Computed values

We ran r²SCAN on Ca3RhSr [Pm-3m] and found that its unscreened intraband plasma energy is 3.28 eV, its lowest bulk plasmon energy is 5.21 eV, its −ε′/ε″ (633 nm) is 0.48, its total solar absorptance of an opaque surface is 43 %, its luminous transmittance of a 10 nm thick film is 44 % and its ⟨ε2^inter⟩ (800–2500 nm) is 22.
We ran r²SCAN on BiGeO5Y [Pbca] and found that its CBM effective mass is 0.58 mₑ.
We ran r²SCAN on the 119Sn Mössbauer parameters of Mg6Ni2Sn [Immm] and found that its ⟨δ⟩ relative to CaSnO3 or SnO2 is 1.96 mm/s.
When Cr3Si-type Mo3Os is calculated with r²SCAN, the plasma frequency is 5.09 eV, the Fermi-surface rms average of vF is 4.14 ×10⁵ m/s and the interconnect figure of merit ρλ is 8.31 ×10⁻¹⁶ Ω m².
When strontium peroxide (SrO2) [C2/c] is calculated with r²SCAN shifted to the HSE06 gap, the refractive index (589 nm, nearly ⊥ bc plane) is 1.66, the RI at 589 nm (along b) is 1.70 and the 589 nm refractive index for polarization 5° off the c-axis is 1.84.
We ran r²SCAN+U on O8V3Zn2 [R-3m] and found that its maximum spin moment within an atomic sphere is 0.83 μB.
We ran r²SCAN on AlCa8 [I4/mmm] and found that its incompressibility is 21 GPa.
We ran r²SCAN on Cu2Hf4Zn5 [P2/m] and found that its N(EF) is 0.64 per eV per atom.
We ran r²SCAN on half-Heusler TbNiSb [F-43m] and found that its number of 5d electrons per terbium atom in filled states is 2.4, its centroid of the occupied Tb 5d PDOS (E_VBM = 0) is -2.54 eV, its number of 3d electrons per nickel atom in filled states is 8.9, its centroid of the occupied Ni 3d PDOS (E_VBM = 0) is -1.71 eV, its number of 5s electrons per antimony atom in filled states is 1.5 and its centroid of the occupied Sb 5s PDOS (E_VBM = 0) is -9.83 eV.
We ran r²SCAN on CaBe2Ge2-type GdIr2Si2 and found that its C11 is 283 GPa, its C12 is 146 GPa, its C13 is 142 GPa, its C33 is 294 GPa, its C44 is 76.3 GPa and its C66 is 73.7 GPa.
When NSr4Te2 [I4/mmm] is calculated with r²SCAN+rVV10, the avg. Bader charge (Sr) is 1.35 e, the avg. Bader charge (N) is -2.01 e and the avg. Bader charge (Te) is -1.69 e.
When AgCoF5 [C2/c] is calculated with r²SCAN+U shifted to the HSE06 gap, the 589 nm refractive index for polarization 49° off the c-axis is 1.61, the refractive index n at 24° from [100] (λ = 589 nm) is 1.87 and the RI at 589 nm (along b) is 2.11.